Simulation summary

According to DFT-r2SCAN, tetragonal ordered Mg0.5Zn0.5Ag3 [P4/mmm, no. 123] has a lattice constant a of 4.088 Å and a lattice constant c of 8.122 Å. According to DFT-PBEsol, a neutral N monovacancy (next to 3 Si) in tetragonal HfN8Si5 [I-4, no. 82] (28 atoms per supercell) has a net spin moment of the cell of 1 μB and a largest spin moment on one atom of 0.173 μB. According to DFT-PBE, Sn substituting for Sb (next to 2 Al and 2 Ga) in GaAl2Sb3 [Cm] (1 in 15) has a lattice constant a of 7.601 Å, a lattice constant b of 13.24 Å, a lattice constant c of 4.403 Å, a mean distance from the doped site to its 4 nearest neighbours of 2.660 Å and a change in volume per atom of 0.057 %. At the DFT-PBEsol level, the monoclinic ordered TiGe0.5Si1.5 (100) surface [C2, no. 5] (4.2 Å thick film) shows a density of states within about 0.2 eV of the Fermi level of 0.650 states/eV per atom.